PBEsol predicts that O at the B position in LaRh₃B (Pm3̄m) (25% O doping) (remark: doubtful) has a N(E) within ~0.4 eV of E_F of 0.698 states/eV per atom. AM05 gives Li at the Mg position in eta-MgZn₂ (25% Li doping) a N(E) within ~0.4 eV of E_F of 0.273 states/eV per atom.